First-principles data

fluorinated monoclinic HfO₂(-111) surface (18.3 F/nm²), surface Hf atom (bonded to 3 F and 4 O; 2.7 Å below the surface's top heavy atom; one of 3 alike) | r²SCAN on r²SCAN+rVV10 geometries (remark: the surface is metastable, as it has a lower form) | Bader charge on Hf in the ground state 2.69 e | Bader atomic charge q(Hf) in the core-hole final state, hole charge counted 2.86 e